cubic IrNiSi (F-43m)
functional: DFT (PBE)
density of states N(E) averaged over approximately EF ± 0.2 eV: 0.872 states/eV per atom
average Fermi velocity: 3.454 10⁵ m/s

PdCuTi4 (P4/mmm)
functional: vdW-DF
density of states N(E) averaged over approximately EF ± 0.2 eV: 1.623 states/eV per atom
near-EF spin polarization: 2.15 %
max. atomic spin moment ms: 0.410 μ_B

cubic YPtSn (F-43m)
functional: DFT (PBEsol)
density of states N(E) averaged over approximately EF ± 0.2 eV: 1.077 states/eV per atom
average Fermi velocity: 2.910 10⁵ m/s
Hill shear modulus: 35.22 GPa
E_VRH: 94.97 GPa
stiffness matrix element C11: 166.4 GPa
stiffness matrix element C12: 73.10 GPa

NbO2 (I41/amd), +1% uniaxial strain along [110]
functional: DFT (PBEsol)
density of states N(E) averaged over approximately EF ± 0.2 eV: 0.250 states/eV per atom
strain energy: 0.818 meV/atom
uniaxial tensile stress (negative in compression): 2.384 GPa

trigonal Be2BiBr (P3m1)
functional: DFT (LDA)
density of states N(E) averaged over approximately EF ± 0.2 eV: 0.164 states/eV per atom

Sr2TiRuO6 (I4/m), -0.8% biaxial strain in the (001) plane
functional: DFT (PBEsol)
remark: doubtful: the run may have ended in a false, metastable or unconverged electronic or spin state
density of states N(E) averaged over approximately EF ± 0.2 eV: 0.552 states/eV per atom
max. atomic spin moment ms: 0.002 μ_B

rhombohedral AgAsSe2 (R-3m), under 2 GPa
functional: DFT (PBE)
density of states N(E) averaged over approximately EF ± 0.2 eV: 0.116 states/eV per atom

trigonal ZrSnTe4 (P-3m1), biaxially strained by +1% in the (0001) plane, cell otherwise fixed
functional: r2SCAN+D3(BJ)
density of states N(E) averaged over approximately EF ± 0.2 eV: 0.237 states/eV per atom
strain energy: 1.804 meV/atom
avg. in-plane stress (+ = tension): 0.914 GPa

Ir2PtNiAl4 (Pm), on the lattice of Ir2PtNiSi4
functional: optB88-vdW
density of states N(E) averaged over approximately EF ± 0.2 eV: 0.417 states/eV per atom

Ir4GeSi (P-6m2)
functional: DFT (PBEsol)
density of states N(E) averaged over approximately EF ± 0.2 eV: 0.511 states/eV per atom

trigonal InAlNSb (P3m1)
functional: DFT (LDA)
density of states N(E) averaged over approximately EF ± 0.2 eV: 0.229 states/eV per atom

CsCl-type BeNi
functional: DFT (PBEsol)
density of states N(E) averaged over approximately EF ± 0.2 eV: 0.482 states/eV per atom
average Fermi velocity: 4.303 10⁵ m/s

CdI2-type vanadium ditelluride, uniaxially strained by +3% along [0001], zero transverse strain
functional: r2SCAN+rVV10
density of states N(E) averaged over approximately EF ± 0.2 eV: 0.638 states/eV per atom
average Fermi velocity: 2.557 10⁵ m/s
near-EF spin polarization: 72.11 %
max. atomic spin moment ms: 1.532 μ_B

orthorhombic AuSn4 (Ccce), uniaxial [001] strain of +2.4%
functional: DFT (PBEsol)
density of states N(E) averaged over approximately EF ± 0.2 eV: 0.440 states/eV per atom

MnP-type NiSi (Pnma), -1.6% biaxial strain in the (010) plane
functional: DFT (PBE)
density of states N(E) averaged over approximately EF ± 0.2 eV: 0.240 states/eV per atom

monoclinic HfWTi2Si4 (Pm)
functional: DFT (PBEsol)
density of states N(E) averaged over approximately EF ± 0.2 eV: 0.545 states/eV per atom

hexagonal Co2Ge (P63/mmc), at 4.5 GPa
functional: BLYP
density of states N(E) averaged over approximately EF ± 0.2 eV: 0.997 states/eV per atom

monoclinic WMo5 (P2/m)
functional: DFT (PBE)
density of states N(E) averaged over approximately EF ± 0.2 eV: 0.552 states/eV per atom

tetragonal CdFeO2 (P4/mmm)
functional: DFT (PBE)
density of states N(E) averaged over approximately EF ± 0.2 eV: 0.826 states/eV per atom
average Fermi velocity: 1.508 10⁵ m/s
near-EF spin polarization: -98.13 %
max. atomic spin moment ms: 3.534 μ_B

orthorhombic NbWGe2Si2 (Amm2), at the lattice parameters of VWGe2Si2
functional: DFT (r2SCAN)
density of states N(E) averaged over approximately EF ± 0.2 eV: 0.237 states/eV per atom

simple cubic Bi (Pm-3m)
functional: WC
density of states N(E) averaged over approximately EF ± 0.2 eV: 0.564 states/eV per atom

AuHgSn8 (C222), +1.6% uniaxial strain along [100], other dimensions held
functional: vdW-DF2
remark: doubtful
density of states N(E) averaged over approximately EF ± 0.2 eV: 0.516 states/eV per atom

orthorhombic CoPtSi2 (Pmc2_1), sheared by +3.38% between the [100] and [010] axes
functional: DFT (r2SCAN)
density of states N(E) averaged over approximately EF ± 0.2 eV: 0.197 states/eV per atom
strain energy: 6.191 meV/atom
shear stress component: 4.425 GPa

tetragonal ordered Ba0.5Ca0.5NbO3 (P4/mmm), -0.75% (110) biaxial strain
functional: revPBE
remark: doubtful
density of states N(E) averaged over approximately EF ± 0.2 eV: 0.242 states/eV per atom

trigonal InAuNiSn (P3m1)
functional: DFT (PBEsol)
density of states N(E) averaged over approximately EF ± 0.2 eV: 0.531 states/eV per atom
average Fermi velocity: 7.310 10⁵ m/s

tetragonal ordered Nb0.5Ta0.5 (P4/mmm)
functional: DFT (PBEsol)
density of states N(E) averaged over approximately EF ± 0.2 eV: 1.184 states/eV per atom

cubic MgSc (Pm-3m), at the lattice parameters of MgEr
functional: PBEsol+U
density of states N(E) averaged over approximately EF ± 0.2 eV: 1.315 states/eV per atom
average Fermi velocity: 3.068 10⁵ m/s

Fe3Ni5Zn2 (P4/mmm)
functional: DFT (PBE)
density of states N(E) averaged over approximately EF ± 0.2 eV: 0.592 states/eV per atom
near-EF spin polarization: -36.90 %
max. atomic spin moment ms: 2.681 μ_B

TiPtS2Se2 (P-3m1), +1% biaxial strain in the (0001) plane
functional: rev-vdW-DF2
remark: doubtful
density of states N(E) averaged over approximately EF ± 0.2 eV: 0.340 states/eV per atom

tetragonal CoGa2 (P4/mmm)
functional: WC
density of states N(E) averaged over approximately EF ± 0.2 eV: 0.454 states/eV per atom
average Fermi velocity: 5.007 10⁵ m/s

trigonal ordered In0.5Al0.5P0.5Sb0.5 (P3m1)
functional: DFT (PBEsol)
density of states N(E) averaged over approximately EF ± 0.2 eV: 0.084 states/eV per atom

tetragonal TiVFe2 (P4/mmm), -1% (001) biaxial strain
functional: DFT (PBEsol)
density of states N(E) averaged over approximately EF ± 0.2 eV: 0.920 states/eV per atom
average Fermi velocity: 2.532 10⁵ m/s
near-EF spin polarization: 55.33 %
max. atomic spin moment ms: 0.485 μ_B
strain energy: 2.418 meV/atom
avg. in-plane stress (+ = tension): -3.323 GPa